rhombohedral GeS (11-20) surface in R3m, rhombohedral, 7.5 Å film by PBEsol => surface energy γ 0.28 J m-2
tetragonal CePdAl3 (100) surface, 6.4 Å film by PET-OMat-S (machine-learned potential) => surface energy γ 1.17 J m-2
hexagonal TiNiSi (10-10) surface in P-62m, hexagonal, 10.5 Å film by r2SCAN => surface energy γ 2.73 J m-2
monoclinic InGa2P3 (100) surface in C2/m, monoclinic, 11.9 Å film by HSE06 => surface energy γ 0.80 J m-2
TaMn2B4 in Immm, (010) surface, 4.7 Å film by HSE06 (remark: doubtful: it includes the strain energy of another functional's geometry) => surface energy γ 3.44 J m-2
rhombohedral Sc4Zn3Al (11-20) surface in R-3m, rhombohedral, 9.4 Å film by PET-OMAD-S (machine-learned potential) => surface energy γ 1.35 J m-2
orthorhombic Y2Ge3 (001) surface in Immm, orthorhombic, 8.3 Å film by PBEsol => surface energy γ 1.84 J m-2
tetragonal ZrRuPdGa (100) surface in I-4m2, tetragonal, 6.3 Å film by r2SCAN => surface energy γ 1.97 J m-2
tetragonal Pt8Ge (110) surface in I4/mmm, tetragonal, 11.7 Å film by r2SCAN+SOC (remark: doubtful: it includes the strain energy of another functional's geometry) => surface energy γ 1.99 J m-2
orthorhombic GaAl4PAs4 (100) surface in Imm2, orthorhombic, 8.0 Å film by PBEsol => surface energy γ 0.81 J m-2
rhombohedral RuNi2Cu2 (11-20) surface in R-3m, rhombohedral, 6.4 Å film by r2SCAN (remark: doubtful: it includes the strain energy of another functional's geometry) => surface energy γ 2.24 J m-2
TaNb2Mo3 in Pmma, (100) surface, 9.1 Å film by r2SCAN => surface energy γ 2.61 J m-2
cubic Nb2MoCo (110) surface in Fm-3m, cubic, 6.6 Å film by HISS (remark: doubtful: it includes the strain energy of another functional's geometry) => surface energy γ 2.75 J m-2
MnPd4Al5 in P4/mmm, (101) surface, 11.8 Å film by LDA (remark: doubtful: it includes the strain energy of another functional's geometry) => surface energy γ 2.31 J m-2
hexagonal MoN2 (11-20) surface in P-6m2, hexagonal, 8.7 Å film by PBEsol => surface energy γ 3.33 J m-2
RbSb2Se4 in P-1, (110) surface, 10.6 Å film by PBEsol => surface energy γ 0.22 J m-2
Nb2RhAu2 in Immm, (110) surface, 9.3 Å film by WC (remark: doubtful: it includes the strain energy of another functional's geometry) => surface energy γ 1.85 J m-2
monoclinic InGa2Al3P6 (100) surface in C2, monoclinic, 17.6 Å film by WC (remark: doubtful: it includes the strain energy of another functional's geometry) => surface energy γ 0.91 J m-2
tetragonal SrCaNb2O6 (100) surface in I-42m, tetragonal, 8.4 Å film by r2SCAN => surface energy γ 1.38 J m-2
orthorhombic BaNiF4 (010) surface in Cmc2_1, orthorhombic, 21.6 Å film by PBEsol+U (remark: doubtful: it includes the strain energy of another functional's geometry) => surface energy γ 0.32 J m-2
Ag8Sn3 in C2/m, (100) surface, 9.1 Å film by r2SCAN => surface energy γ 0.82 J m-2
tetragonal Na2HgSe2 (110) surface in I4/mmm, tetragonal, 9.0 Å film by SCAN (remark: doubtful: it includes the strain energy of another functional's geometry) => surface energy γ 0.18 J m-2
half-Heusler YbPdBi (110) surface, 11.7 Å film by BLYP (remark: doubtful: it includes the strain energy of another functional's geometry) => surface energy γ 0.43 J m-2
InSnBi in P3m1, (11-20) surface, 8.5 Å film by SevenNet-l3i5 (machine-learned potential) => surface energy γ 0.23 J m-2